formula	case	functional	vertical ionisation energy (VIE) [eV]	adiabatic ionisation potential (AIP) [eV]
gaseous cyclopentanone	-	ωB97M-V//ωB97X-D3(BJ)	9.30	9.14
gaseous tBuCOOH	name: pivalic acid	CCSD(T)//ωB97X-D3(BJ)	10.42	10.01